Computed values

Calculations on a pair made of the H interstitial and Bi at a substitutional site in silicon (charge 0, atom: Si with 1 H at 1.54 Å, 3 Si at 2.33 Å and 1 Bi at 2.90 Å, 1.5 Å from the defect) with PBEsol ΔSCF on r2SCAN geometries (remark: such values missed their lab check; one k-point can split like atoms by about 0.3 eV; the frozen core may make Si's shifts 10 to 20% too large; it gave Si-H's shift the wrong sign) yield a ΔE_B(Si 2p) relative to the perfect crystal of -0.13 eV. Calculations on the reaction Ge-H* + BuSH → Ge-SBu* + H2 (BuSH = butanethiol) on Ge(100)-(2×1) with two H per dimer, one on each dimer atom (A = 1.28 nm², P = 10 Pa) with transition-state theory on rev-vdW-DF2//r2SCAN+rVV10 (remark: not checked against measurements) yield a log10(k_des/s⁻¹) of the gaseous product at 250 °C of 12.8. With HSE06 hybrid DFT, we obtain for an O self-interstitial in monoclinic gallium oxide (charge -1, spin 1/2, about Ci symmetry, nucleus: O with 3 Ga at 1.87 to 1.93 Å and 1 O at 2.13 Å, 2.13 Å from the atom with the most spin, mean of 2 alike) (remark: this charge is never the stable one) a PAW-sphere p spin population of the atom of 0.147 electrons. Calculations on the reaction O-H* + hexyne → O-(hexyne·H)* (hexyne = 3-hexyne) on β-Si3N4(0001) with 6.0 OH and 6.0 NH per nm² (1.50 nm² cell, gas at 10 Pa) with transition-state theory on r2SCAN+rVV10 (remark: this method missed its lab check on sticking probabilities; the slab has a lower form) yield an Arrhenius activation energy E_a with the adsorbed state as initial state, T = 250 °C of 1.73 eV, a log10 of the forward prefactor in s⁻¹ at 250 °C, with the adsorbed state as the initial state of 12.6, a log10 of the surface reaction rate constant relative to the adsorbed state, k in s⁻¹, T = 250 °C of -4.1, a log10 of the back-reaction rate constant in s⁻¹ at 250 °C of -10.5 and a log10 of the reactive sticking coefficient at 250 °C of -15.7. With r2SCAN+rVV10, we obtain for the reaction O-H* + O-GaMe2* → (O)2GaMe* + CH4 (later ligand exchange; following O-H* + GaMe3 → O-GaMe2* + CH4; the grafted Ga is bonded to one O and one OH of the surface) on hydroxylated wurtzite ZnO(0001) (5.6 bridging OH nm⁻²) (lateral cell area of 1.08 nm²) (remark: not checked against measurements; may be largely strain; the polar slab has an unscreened field) a reaction energy ΔE_r to the isolated products of 0.36 eV, a ΔE_rxn (adsorbed products, before desorption) of 0.03 eV and an energy cost of desorbing the gaseous product from the surface of 0.33 eV. Calculations on fcc Cu asymmetric Σ75 grain boundary (3 -4 0)/(2 -11 10) (52.2°) with interstitial F (site no. 2 of 62 in order of increasing energy from a machine-learning potential, 1.04 solutes per nm²) with DFT (PBEsol) (remark: not checked against measurements; the solute changed the boundary's structure) yield a segregation energy E_seg, referenced to the lowest-energy site in bulk Cu (negative means segregation is favorable) of -1.09 eV. Calculations on an extra Ga atom in fluorosilicate glass (SiOF) with 7% F (charge +1, Fermi level at mid-gap, mean over cells' lowest sites) with DD-PBE0 on r2SCAN geometries (remark: not checked against measurements; the glass is a bond-switching model) yield a solution energy relative to a free Ga atom of -2.36 eV. Calculations on the gas-phase dissociative electron attachment e⁻ + Nb(SH)4 → Nb(SH)3⁻ (rearranged) + SH with B2GP-PLYP-D3(BJ)//ωB97X-D3(BJ) (remark: not checked against measurements) yield a thermochemical threshold E_th(0 K) of 0.33 eV. With r2SCAN meta-GGA, we obtain for Sb substituting for Ru at the I2 intrinsic stacking fault on (0001) in ruthenium (space group P63/mmc) a Bader charge of Sb at the site nearest the fault plane of 0.33 e, a d_min(Sb–X) at the site nearest the fault plane, X = any neighboring atom of 2.752 Å, a Bader charge of Sb far from the fault of 0.42 e, a nearest-neighbor distance of Sb far from the fault of 2.711 Å and a relaxation volume far from the fault of 6.0 Å3. With HSE06 on r2SCAN geometries, we obtain for a Ga atom (bonded to 4 O; 3.56 Å from the defect) at an O vacancy (charge +2; the missing O was bonded to 1 In and 3 Zn; nearest metals In at 2.2 Å, Zn at 2.3 Å, Zn at 2.4 Å, Zn at 2.5 Å and Ga at 3.6 Å) in amorphous InGaZnO4 of low density (5.24 g/cm³) (remark: such values missed their lab check; a learned potential made the glass; includes a lasting rearrangement of the glass) a ⁷¹Ga quadrupolar coupling constant C_Q of 17.6 MHz. With r2SCAN+rVV10, we obtain for the etch step (*O)2SiF2 + H2O(g) → (*O)SiF2(OH) + *OH (H2O breaking the Si-O back bond) on α-quartz SiO2(0001) at a coverage of 9.7 F nm⁻² (1.44 nm² slab model) (remark: charges from the smooth valence density) a Σq_Bader (gas-derived atoms, TS) of -0.04 e and a total Bader charge of the gas-derived atoms in the adsorbed product state of -0.08 e. With HSE06 (relaxed in HSE06), we obtain for interstitial H in amorphous In-Ga-Zn oxide (In:Ga:Zn = 1:2:1) (171-atom sample no. 8, Fermi level at the conduction band minimum, against ½H2) (remark: a learned potential made the glass; not checked against measurements) a ΔE_f of the most stable configuration among the sites, q = +1 of -1.07 eV and a defect formation energy at the lowest-energy site (q = -1, only the hydride counted for q = -1) of -0.18 eV.